hydroxylated m-HfO$_2$(001) with 7.6 bridging OH/nm², band of the antisymmetric Hf-O stretch of O bonded to three Hf (mixed with the antisymmetric Hf-O stretch of O bonded to two Hf; the highest in wavenumber of 3 such; one mode per cell) at the reacting site after the step O-H* + (O)2HfCl2* → (O)3HfCl* + HCl (earlier: HfCl4 binds at O-H and loses Cl as HCl, then the grafted group loses Cl as HCl to another O-H; one surface proton had also moved), 1.1 nm² surface cell by rev-vdW-DF2 (remark: such values missed their lab check in r2SCAN+rVV10; the product may have lower forms) => harmonic frequency 711 cm⁻¹
amorphous mixed oxide of indium, gallium and zinc in the atomic proportions 2:3:1, O atom (bonded to 1 In and 2 Ga; 2.93 Å from the defect) at interstitial H (charge -1; as H on metal; nearest metals Ga at 1.5 Å, Ga at 2.4 Å, Ga at 2.8 Å, Ga at 3.1 Å and Ga at 3.3 Å) by HSE06 on r²SCAN geometries (remark: such values missed their lab check; a learned potential made the glass; usually not the lowest form at this charge; includes a lasting rearrangement of the glass) => ¹⁷O quadrupole coupling C_Q (eQV_zz/h) 4.35 MHz